Computed values

Q: What does r2SCAN+rVV10 give for Cs3Sm2AcSe6 (C2/m)?
A: The valence-band separation E_v1 − E_v2 is 0.00 eV.

Q: What does r2SCAN meta-GGA give for tetragonal RuMgY₂C (P4/mmm, No. 123)?
A: The bulk modulus B_0 is 105 GPa.

Task: estimate the r2SCAN+rVV10 result for La5Te5S2 (C2/m) (remark: metallic, and in good metals electrons carry most of the heat).
Answer: Pugh ratio (K/G) 2.33, speed of sound (longitudinal) 3.87 km s⁻¹, shear wave velocity 2.02 km s⁻¹, mean sound velocity v_m 2.26 km s⁻¹, θ_D 209 K and minimum lattice contribution to the thermal conductivity 0.43 W/mK

Task: estimate the r2SCAN meta-GGA result for monoclinic Be₃K₂Se₄ (P2/c, No. 13).
Answer: mean atomic volume 21.8 Å3/atom

Task: estimate the r2SCAN+rVV10 result for monoclinic AlGa₂BiSe₆ (C2/c, No. 15).
Answer: mean net atomic charge of Bi from Bader analysis 1.15 e, mean net atomic charge of Ga from Bader analysis 1.07 e, mean net atomic charge of Al from Bader analysis 2.20 e and mean net atomic charge of Se from Bader analysis -0.92 e

Q: What does r2SCAN meta-GGA give for tetragonal Rh₂CuO₄?
A: The Cu 3d partial density of states at the Fermi level per eV per Cu atom is 0.49, the Rh 4d partial density of states at the Fermi level per eV per Rh atom is 0.57 and the O 2p partial density of states at the Fermi level per eV per O atom is 0.16.

Q: What does r2SCAN meta-GGA give for tetragonal PdVTi₂ (P4/mmm, No. 123)?
A: The Ti 3d partial density of states at the Fermi level per eV per Ti atom is 0.93, the V 3d partial density of states at the Fermi level per eV per V atom is 0.83 and the Pd 4d partial density of states at the Fermi level per eV per Pd atom is 0.20.

Q: What does r2SCAN + SOC give for C4H14B5NO11 (P-1)?
A: The spin-orbit-induced spin splitting in the valence band is 0.00 meV, the spin-splitting coefficient α_VB is 0.00 eV Å, the magnitude of the conduction-band spin splitting is 0.00 meV and the linear spin-splitting coefficient of the conduction band is 0.00 eV Å.

Q: What does r2SCAN+rVV10 give for triclinic C₁₅H₁₈N₄O₂ (P1̄, No. 2)?
A: The electron occupation of the 2p subshell per nitrogen atom is 3.3 and the DOS-weighted average of E − E_VBM over occupied N 2p states is -4.69 eV.

Q: What does r2SCAN meta-GGA give for Ni6Pt2Ge (C2/m)?
A: The ω_p is 4.52 eV, the v_F,rms is 3.26 ×10⁵ m/s, the product of resistivity and mean free path is 9.76 ×10⁻¹⁶ Ω m², the minimum plasma frequency is 4.01 eV, the maximum plasma energy ħω_p is 5.15 eV and the product of bulk resistivity and mean free path (ρ_0λ) along the optimal axis is 7.15 ×10⁻¹⁶ Ω m².

Task: estimate the r2SCAN meta-GGA result for monoclinic CrCdO₄ (C2/m, No. 12).
Answer: mean net atomic charge of Cd from Bader analysis 1.46 e, mean net atomic charge of Cr from Bader analysis 2.21 e and mean net atomic charge of O from Bader analysis -0.92 e

Q: What does r2SCAN+rVV10 give for Nb2SiTe4 (P21/c)?
A: The Pugh ratio (K/G) is 1.46, the speed of sound (longitudinal) is 3.42 km s⁻¹, the shear wave velocity is 2.05 km s⁻¹, the mean sound velocity v_m is 2.27 km s⁻¹, the θ_D is 228 K and the minimum lattice contribution to the thermal conductivity is 0.48 W/mK.